DFT results

Compound  Functional  Remark  Result
gas-phase reaction InPhCl2 → InCl2 + Ph  ωB97M-V//PBE0-D3(BJ)  not checked against measurements  ΔH_diss(298 K) of the bond 305.6 kJ mol⁻¹; ΔG_rxn at 298 K and 1 bar 251 kJ mol⁻¹; ΔG_rxn at 500 K and 1 bar 212 kJ mol⁻¹; ΔG_rxn at 700 K and 1 bar 173 kJ mol⁻¹
gas-phase reaction CuCl2 → CuCl + Cl  CCSD(T)//PBE0-D3(BJ)  a large T1 diagnostic; the program warned about an electronic state  ΔH_diss(298 K) of the bond 234.7 kJ mol⁻¹
the gas-phase reaction BiMe2(CF3) → BiMe2 + CF3  ωB97M(2)//PBE0-D3(BJ)  not checked against measurements  ΔH_diss(298 K) of the bond 227.5 kJ mol⁻¹
gas-phase reaction Ge(SiH3)Cl3 → Ge(SiH3)Cl2 + Cl  ωB97M(2)//PBE0-D3(BJ)  -  ΔH_diss(298 K) of the bond 382.4 kJ mol⁻¹